When a Ga atom (bonded to 4 O; 3.53 Å from the defect) at an O vacancy holding two H (charge 0; as two H on metals; the missing O was bonded to 3 Ga; nearest metals Ga at 1.8 Å, Ga at 2.0 Å, Ga at 2.4 Å, Ga at 2.8 Å and Zn at 3.2 Å) in amorphous mixed oxide of indium, gallium and zinc in the atomic proportions 1:4:1 is calculated with HSE06 on r²SCAN geometries (remark: such values missed their lab check; a learned potential made the glass), the ⁷¹Ga quadrupolar coupling constant C_Q is 24.8 MHz. We ran LAK on r²SCAN geometries on a Ga atom (bonded to 4 O at 1.82 to 1.94 Å) in amorphous Ga2O3 (defect-free, quenched sample 2) (remark: such values missed their lab check; a learned potential made the glass) and found that its ⁷¹Ga quadrupolar coupling constant C_Q is 23.1 MHz. When a Ga atom (bonded to 4 O; 2.47 Å from the defect) at an O vacancy holding two H (charge +2; as one H on metal and a hydroxyl; the missing O was bonded to 2 Ga and 1 Zn; nearest metals Ga at 1.7 Å, Zn at 1.9 Å, Ga at 2.5 Å, Ga at 3.1 Å and In at 3.5 Å) in amorphous mixed oxide of indium, gallium and zinc in the atomic proportions 1:3:2 is calculated with r²SCAN (remark: such values missed their lab check; a learned potential made the glass), the ⁷¹Ga quadrupolar coupling constant C_Q is 24.1 MHz and the η_Q is 0.47. When a Ga atom (bonded to 4 O at 1.83 to 1.88 Å) in amorphous mixed oxide of indium, gallium and zinc in the atomic proportions 5:1:3 (quenched structure 3, no defects) is calculated with r²SCAN with semicore states (remark: such values missed their lab check; a learned potential made the glass), the ⁷¹Ga quadrupolar coupling constant C_Q is 6.9 MHz. When a Ga atom (bonded to 5 O; 3.39 Å from the defect) at an O vacancy holding two H (charge 0; as two H on metals; the missing O was bonded to 1 In, 1 Ga and 1 Zn; nearest metals Ga at 1.9 Å, Zn at 2.3 Å, In at 2.5 Å, Ga at 2.8 Å and Ga at 3.1 Å) in amorphous InGaZnO4 is calculated with LAK on r²SCAN geometries (remark: such values missed their lab check; a learned potential made the glass; includes a lasting rearrangement of the glass), the ⁷¹Ga quadrupolar coupling constant C_Q is -18.2 MHz. We ran HSE06 on r²SCAN geometries on a Ga atom (bonded to 4 O at 1.81 to 1.96 Å) in amorphous mixed oxide of indium, gallium and zinc in the atomic proportions 1:1:4 (quenched structure 4, no defects) (remark: such values missed their lab check; a learned potential made the glass) and found that its ⁷¹Ga quadrupolar coupling constant C_Q is -25.2 MHz. We ran LAK on r²SCAN geometries on a Ga atom (bonded to 4 O; 3.83 Å from the defect) at an O vacancy holding one H (charge +1; as H on metal; the missing O was bonded to 2 In and 2 Zn; nearest metals Zn at 2.0 Å, In at 2.2 Å, In at 2.2 Å, Zn at 2.5 Å and Zn at 3.5 Å) in amorphous In-Ga-Zn oxide (In:Ga:Zn = 2:1:1) (remark: such values missed their lab check; a learned potential made the glass) and found that its ⁷¹Ga quadrupolar coupling constant C_Q is -19.8 MHz. When a Ga atom (bonded to 4 O; 2.15 Å from the defect) at an O vacancy holding one H (charge -1; as H on metal; the missing O was bonded to 2 In and 1 Ga; nearest metals In at 1.4 Å, In at 1.9 Å, Ga at 2.2 Å, In at 3.4 Å and In at 3.4 Å) in indium gallium oxide (amorphous, 2 In per 1 Ga) is calculated with r²SCAN (remark: such values missed their lab check; a learned potential made the glass; metals trap two of the electrons, and in HSE06 such forms are almost never as stable as charge +1), the ⁷¹Ga quadrupolar coupling constant C_Q is -8.0 MHz and the η_Q is 0.61. We ran LAK on r²SCAN geometries on a Ga atom (bonded to 4 O; 2.98 Å from the defect) at an O vacancy (charge 0; the missing O was bonded to 2 Ga and 1 Zn; nearest metals Ga at 1.6 Å, Ga at 1.8 Å, Zn at 2.5 Å, Ga at 3.0 Å and Ga at 3.3 Å) in gallium zinc oxide (amorphous, 5 Ga per 1 Zn) (remark: such values missed their lab check; a learned potential made the glass; the sign means little, as η is near 1) and found that its ⁷¹Ga quadrupolar coupling constant C_Q is -15.6 MHz. When a Ga atom (bonded to 4 O at 1.84 to 1.88 Å) in amorphous mixed oxide of indium, gallium and zinc in the atomic proportions 1:2:1 (quenched structure 1, no defects) is calculated with LAK on r²SCAN geometries (remark: such values missed their lab check; a learned potential made the glass), the ⁷¹Ga quadrupolar coupling constant C_Q is 12.7 MHz. When a Ga atom (bonded to 4 O; 3.82 Å from the defect) at an O vacancy holding one H (charge -1; as H on metal; the missing O was bonded to 4 In; nearest metals Ga at 1.6 Å, In at 2.2 Å, In at 2.3 Å, In at 2.6 Å and In at 3.7 Å) in amorphous In-Ga oxide (In:Ga = 3:1) is calculated with LAK on r²SCAN geometries (remark: such values missed their lab check; a learned potential made the glass; it may ionize in a larger cell; metals trap two of the electrons, and in HSE06 such forms are almost never as stable as charge +1), the ⁷¹Ga quadrupolar coupling constant C_Q is 25.3 MHz. We ran LAK on r²SCAN geometries on a Ga atom (bonded to 4 O at 1.83 to 1.86 Å) in amorphous mixed oxide of indium, gallium and zinc in the atomic proportions 4:1:1 (quenched structure 3, no defects) (remark: such values missed their lab check; a learned potential made the glass) and found that its ⁷¹Ga quadrupolar coupling constant C_Q is -16.5 MHz. We ran LAK on r²SCAN geometries on a Ga atom (bonded to 4 O; to 5 O without the defect; 2.29 Å from the defect) at an O vacancy (charge 0; the missing O was bonded to 2 In and 1 Ga; nearest metals In at 1.7 Å, In at 1.9 Å, Ga at 2.3 Å, In at 3.3 Å and In at 3.7 Å) in amorphous mixed oxide of indium, gallium and zinc in the atomic proportions 3:1:2 (remark: such values missed their lab check; a learned potential made the glass; it may ionize in a larger cell; the sign means little, as η is near 1) and found that its ⁷¹Ga quadrupolar coupling constant C_Q is -22.0 MHz. When a Ga atom (neighbours O at 1.87, 1.91, 1.93 and 2.31 Å; H at 1.56 Å; nearest metal Ga at 2.97 Å; 1.56 Å from the defect) at interstitial H (charge -1; as H on metal; nearest metals Ga at 1.6 Å, In at 2.5 Å, In at 2.7 Å, Ga at 3.2 Å and Ga at 3.3 Å) in amorphous mixed oxide of indium, gallium and zinc in the atomic proportions 3:2:1 is calculated with LAK on r²SCAN geometries (remark: such values missed their lab check; a learned potential made the glass; usually not the lowest form at this charge; includes a lasting rearrangement of the glass), the ⁷¹Ga quadrupolar coupling constant C_Q is -20.7 MHz and the η_Q is 0.84. We ran HSE06 on r²SCAN geometries on a Ga atom (bonded to 4 O; 1.72 Å from the defect) at an O vacancy (charge +2; the missing O was bonded to 3 Ga; nearest metals Ga at 1.7 Å, Ga at 2.1 Å, Ga at 2.2 Å, Ga at 2.4 Å and Ga at 3.2 Å) in indium gallium oxide (amorphous, 1 In per 5 Ga) (remark: such values missed their lab check; a learned potential made the glass) and found that its ⁷¹Ga quadrupolar coupling constant C_Q is -17.3 MHz. When a Ga atom (bonded to 4 O at 1.82 to 1.95 Å) in indium gallium oxide (amorphous, 1 In per 1 Ga) (quenched structure 1, no defects) is calculated with LAK on r²SCAN geometries (remark: such values missed their lab check; a learned potential made the glass), the ⁷¹Ga quadrupolar coupling constant C_Q is -25.3 MHz. When a Ga atom (bonded to 5 O at 1.87 to 2.19 Å) in gallium zinc oxide (amorphous, 2 Ga per 1 Zn) (quenched structure 1, no defects) is calculated with r²SCAN (remark: such values missed their lab check; a learned potential made the glass), the ⁷¹Ga quadrupolar coupling constant C_Q is 8.2 MHz and the η_Q is 0.40. We ran r²SCAN on a Ga atom (bonded to 4 O; 2.63 Å from the defect) at interstitial H (charge +1; as a hydroxyl; nearest metals Ga at 2.3 Å, Zn at 2.3 Å, Ga at 2.4 Å, Ga at 2.6 Å and Zn at 2.8 Å) in gallium zinc oxide (amorphous, 1 Ga per 1 Zn) (remark: such values missed their lab check; a learned potential made the glass) and found that its ⁷¹Ga quadrupolar coupling constant C_Q is -16.6 MHz and its η_Q is 0.18.